## YInN2 (space group C2/m)
GGA-PBEsol results
formation energy: -0.87 eV per atom

## ZnSe (space group P63mc), started as P63mc (form 1)
SevenNet-l3i5 (machine-learned potential) results
formation energy: -0.72 eV per atom
experiment: ZnSe (F-43m): formation enthalpy = -163.2 kJ/mol (298 K)

## BaNbAs$_{2}$O$_{8}$ (space group #164)
r²SCAN results
formation energy: -2.10 eV per atom

## Ti$_{2}$NbSb (space group #40)
LAK results
remark: doubtful: it includes the strain energy of another functional's geometry
formation energy: -0.34 eV per atom

## Hf$_{2}$MnSe$_{3}$S$_{3}$ (space group #8)
LDA results
remark: doubtful: it includes the strain energy of another functional's geometry
formation energy: -1.19 eV per atom

## HfTiGe (space group P4/nmm)
r²SCAN results
formation energy: -0.74 eV per atom

## HfNi$_{4}$Zn$_{2}$Ge (space group #123)
HSE results
formation energy: -0.32 eV per atom

## Li$_{2}$ReO$_{3}$ (space group #167)
MACE-MPA-0 (machine-learned potential) results
remark: not the ground state
formation energy: -1.72 eV per atom

## Ag$_{2}$InSbSe$_{4}$ (space group #66)
GGA-PBEsol results
formation energy: -0.25 eV per atom

## GaAlBSb$_{3}$ (space group #8)
HSE results
formation energy: 0.03 eV per atom

## InAl$_{5}$As$_{4}$Sb$_{2}$ (space group #156)
PET-OMAD-S (machine-learned potential) results
formation energy: -0.26 eV per atom

## La$_{2}$Au$_{2}$Cu (space group #12)
PET-MAD-S 1.6 (machine-learned potential) results
formation energy: -0.68 eV per atom

## Co$_{2}$RuNiCu$_{3}$ (space group #38)
MACE-MPA-0 (machine-learned potential) results
formation energy: 0.13 eV per atom

## Cu2SiSe3 (space group P21/c)
GGA-PBEsol results
formation energy: -0.23 eV per atom

## Mg2Ga (space group P-62c)
GGA-PBEsol results
formation energy: -0.15 eV per atom
experiment: formation enthalpy = -27.2 kJ/mol (derived from measured fusion and liquid mixing enthalpies, fusion and mixing calorimetry)

## CuAlW$_{2}$O$_{8}$ (space group #164)
LDA results
remark: doubtful: it includes the strain energy of another functional's geometry
formation energy: -2.26 eV per atom

## Hf3Ru3GeSi2 (space group P-62m)
GGA-PBEsol results
formation energy: -0.88 eV per atom

## NaCrHfTe$_{4}$ (space group #8)
HSE results
remark: doubtful: it includes the strain energy of another functional's geometry
formation energy: -0.86 eV per atom

## C$_{24}$H$_{12}$F$_{6}$ (space group #2)
vdW-DF-C09 results
remark: doubtful: it includes the strain energy of another functional's geometry
formation energy: -0.12 eV per atom

## CdSnAs$_{2}$ (space group #40)
GGA-PBEsol results
formation energy: -0.05 eV per atom
experiment: CdSnAs2 (I-42d): formation enthalpy = -60.7 kJ/mol, or -0.157 eV/atom

## InSc$_{7}$N$_{8}$ (space group #166)
GGA-PBEsol results
formation energy: -1.80 eV per atom

## Ba$_{4}$Sn$_{2}$Bi$_{5}$ (space group #10)
LDA results
remark: doubtful: it includes the strain energy of another functional's geometry
formation energy: -0.71 eV per atom

## Mn$_{2}$Ag$_{5}$Ga (space group #10)
MS0 results
remark: doubtful: it includes the strain energy of another functional's geometry
formation energy: -0.01 eV per atom

## Ca$_{3}$GeO$_{5}$ (space group #140)
GGA-PBEsol results
formation energy: -2.60 eV per atom

## Li$_{2}$Bi$_{2}$ZrO$_{4}$Se$_{2}$ (space group #139)
MACE-MPA-0 (machine-learned potential) results
remark: doubtful: it includes the strain energy of another functional's geometry
formation energy: -1.71 eV per atom

## In3GaS4Te2 (space group Cm)
rMS-RPBEl results
remark: doubtful: it includes the strain energy of another functional's geometry
formation energy: -0.39 eV per atom

## Ta$_{2}$IrAl$_{5}$ (space group #12)
r²SCAN results
formation energy: -0.31 eV per atom

## CuInSnTe$_{4}$ (space group #74)
r²SCAN results
formation energy: -0.22 eV per atom

## VZr$_{5}$C$_{6}$ (space group #12)
PET-MAD-S 1.6 (machine-learned potential) results
formation energy: -0.92 eV per atom

## CsCaP (space group P4/nmm)
MACE-MPA-0 (machine-learned potential) results
formation energy: -0.81 eV per atom

## Y$_{2}$Zn$_{2}$Cu (space group #12)
PET-OMat-S (machine-learned potential) results
formation energy: -0.32 eV per atom

## IrCu2Al4 (space group Cmmm)
MS2 results
remark: doubtful: it includes the strain energy of another functional's geometry
formation energy: -0.47 eV per atom